DFT results

## Ir5RhSi4 (space group C2/m)
MS-PBEl results
electronic DOS in a window of about ±0.2 eV centered on the Fermi energy: 0.217 states/eV per atom

## Sc3Pd2Mg3Si (space group P-62m)
DFT (PBEsol) results
remark: doubtful
electronic DOS in a window of about ±0.2 eV centered on the Fermi energy: 0.654 states/eV per atom

## Co3Si (space group Pm-3m)
OFR2 results
electronic DOS in a window of about ±0.2 eV centered on the Fermi energy: 1.306 states/eV per atom
average Fermi velocity: 1.934 10⁵ m/s
spin polarisation of the electronic states near the Fermi level: -40.28 %
maximum site-projected spin moment: 0.342 μB

## Hg3Cu (space group I4/mmm)
r²SCAN+SOC results
electronic DOS in a window of about ±0.2 eV centered on the Fermi energy: 0.334 states/eV per atom

## CaAu2 (space group Imma), on the lattice of CaZn2
optB88-vdW results
electronic DOS in a window of about ±0.2 eV centered on the Fermi energy: 0.347 states/eV per atom

## B33 NiTi (space group Cmcm), -0.5% biaxial strain in the (001) plane
DFT (r2SCAN) results
electronic DOS in a window of about ±0.2 eV centered on the Fermi energy: 0.488 states/eV per atom
average Fermi velocity: 2.675 10⁵ m/s
E(ε) − E(0): 0.332 meV/atom
mean in-plane stress (negative in compression): -0.950 GPa

## Co2Si2Ge (space group P-3m1)
DFT (PBEsol) results
electronic DOS in a window of about ±0.2 eV centered on the Fermi energy: 0.344 states/eV per atom
Voigt–Reuss–Hill shear modulus: 71.30 GPa
aggregate Young's modulus Y (VRH): 189.7 GPa
stiffness matrix element C11: 262.2 GPa
stiffness matrix element C12: 137.4 GPa
stiffness matrix element C13: 143.9 GPa

## InGe (space group P4/mmm)
PBEsol+SOC results
electronic DOS in a window of about ±0.2 eV centered on the Fermi energy: 0.494 states/eV per atom
average Fermi velocity: 11.85 10⁵ m/s

## Ti3SnC (space group Pm-3m)
rSCAN results
electronic DOS in a window of about ±0.2 eV centered on the Fermi energy: 1.133 states/eV per atom

## SrMgAg2Zn2 (space group P-3m1)
DFT (r2SCAN) results
electronic DOS in a window of about ±0.2 eV centered on the Fermi energy: 0.402 states/eV per atom

## Zr2AgIn (space group P4/mmm)
hybrid DFT (HSE06) results
electronic DOS in a window of about ±0.2 eV centered on the Fermi energy: 0.730 states/eV per atom
average Fermi velocity: 3.682 10⁵ m/s
Voigt–Reuss–Hill shear modulus: 38.08 GPa
aggregate Young's modulus Y (VRH): 101.9 GPa
stiffness matrix element C11: 128.9 GPa
stiffness matrix element C12: 90.19 GPa

## Zr3Cu4Ge2 (space group P-62m)
optB88-vdW results
electronic DOS in a window of about ±0.2 eV centered on the Fermi energy: 0.385 states/eV per atom

## Hf2TiCN2 (space group I4/mmm)
LAK results
electronic DOS in a window of about ±0.2 eV centered on the Fermi energy: 0.258 states/eV per atom

## Ti2AlC (space group R3m)
WC results
electronic DOS in a window of about ±0.2 eV centered on the Fermi energy: 0.358 states/eV per atom
average Fermi velocity: 4.005 10⁵ m/s

## SrCu (space group R-3m)
hybrid DFT (HSE06) results
electronic DOS in a window of about ±0.2 eV centered on the Fermi energy: 0.399 states/eV per atom

## PdCu3 (space group Cmcm)
DFT (LDA) results
electronic DOS in a window of about ±0.2 eV centered on the Fermi energy: 0.337 states/eV per atom